Computed values

According to DFT-PBE, WMoS<sub>2</sub>Te<sub>2</sub> in P3m1 has a theoretical maximum bandgap in the neighbourhood of the Fermi energy of 0.390 eV and a theoretical E<sub>LUMO</sub> − E<sub>HOMO</sub> of 0.390 eV.
At the DFT-r2SCAN level, a (110)-oriented zinc-blende GaAs surface in F-43m (16.3 Å film) (remark: doubtful: it includes the strain energy of another functional's geometry) shows a surface energy σ of 0.7 J/m^2. In experiments on it, the surface energy is 0.86 J/m² (zinc-blende, (110) face).